Formula	Case	Functional	Remark	O 1s binding energy shift in the initial-state approximation, relative to the O mean in the pristine film [eV]	Initial-state chemical shift of the O 1s XPS binding energy from the same atom's defect-free value [eV]
amorphous InGaZnO4 of low density (5.24 g/cm³)	O atom (bonded to 2 In and 2 Zn; 3.41 Å from the defect) at interstitial H (charge -1; as a hydroxyl; nearest metals Zn at 2.5 Å, In at 2.7 Å, In at 2.7 Å, Zn at 3.1 Å and In at 3.3 Å)	DFT (r2SCAN)	not checked against measurements; a learned potential made the glass; it may ionize in a larger cell; metals trap two of the electrons, and in HSE06 such forms are almost never as stable as charge +1; includes a lasting rearrangement of the glass; without the cell's charged background, about 0.2 eV higher per unit of positive charge; with the core hole its sign may differ	0.21	-0.14
amorphous phase of In-Ga-Zn-O with 1:3:2 cation stoichiometry	O atom (bonded to 3 Ga; 1.94 Å from the defect) at interstitial H (charge -1; as a hydroxyl; nearest metals Ga at 2.3 Å, Zn at 2.5 Å, Ga at 2.8 Å, Zn at 2.8 Å and Ga at 2.9 Å)	DFT (r2SCAN)	not checked against measurements; a learned potential made the glass; metals trap two of the electrons, and in HSE06 such forms are almost never as stable as charge +1; without the cell's charged background, about 0.2 eV higher per unit of positive charge; with the core hole its sign may differ	0.51	0.15
amorphous phase of In-Ga-Zn-O with 1:1:2 cation stoichiometry	O atom (bonded to 2 In, 1 Ga and 1 Zn; 3.59 Å from the defect) at interstitial H (charge -1; as H on metal; nearest metals Zn at 1.7 Å, In at 1.9 Å, Ga at 2.9 Å, Zn at 3.4 Å and Zn at 3.5 Å)	DFT (r2SCAN)	not checked against measurements; a learned potential made the glass; usually not the lowest form at this charge; without the cell's charged background, about 0.2 eV higher per unit of positive charge; with the core hole its sign may differ	0.23	-0.05
amorphous In-Ga oxide (In:Ga = 1:5)	O atom (bonded to 3 Ga; 2.44 Å from the defect) at an O vacancy holding two H (charge +2; as one H on metal and a hydroxyl; the missing O was bonded to 3 Ga; nearest metals Ga at 2.0 Å, Ga at 2.2 Å, Ga at 2.6 Å, Ga at 3.2 Å and Ga at 3.4 Å)	DFT (r2SCAN)	not checked against measurements; a learned potential made the glass; without the cell's charged background, about 0.2 eV higher per unit of positive charge; with the core hole its sign may differ	1.02	0.44